DFT results

compound; symmetry; functional; remark; energy relative to the composition-weighted average of SnGe and SnC in their C2/m forms [meV atom⁻¹]
monoclinic Sn₂GeC; C2/m; LDA; doubtful: it includes the strain energy of another functional's geometry; 167.8